First-principles data

crystal  method  remark  result
the reaction SiHF3* → SiHF2* + F* on Si-terminated NiSi2(111)  rev-vdW-DF2  not checked against measurements  surface reaction energy ΔE, each adsorbate in its own cell -0.45 eV
gas-phase ion-pair dissociation e⁻ + ZrClBr3 → ZrClBr2⁺ + Br⁻ + e⁻  r2SCAN-D4//ωB97X-D3(BJ)  not checked against measurements  0 K thermochemical threshold energy 8.60 eV